aqueous [Pd(C2H3O2)(H2O)3]⁺ ion, square planar, singlet, ligand bound by 1 carboxyl O; ligand, in any protonation state: acetate by ωB97M-V/SMD//B3LYP-D4 with no outer waters -> Wiberg bond order from Pd to the ligand's carboxyl O 0.43, lowest Wiberg bond order from Pd to water 0.28, highest Wiberg bond order from Pd to water 0.36